{"formula": "PNbS4 (100) surface", "sg": "I-4", "case": "14.1 Å film", "xc": "DFT-PBEsol", "remark": "doubtful: the cells may differ in a second way, such as a distortion that only some of them made, so their differences needn't come from the stated change", "avg. NN distance rNN [angstrom]": 2.127, "slab thickness between the outermost nuclei [angstrom]": 17.40, "shortest interatomic distance d_min [angstrom]": 1.921}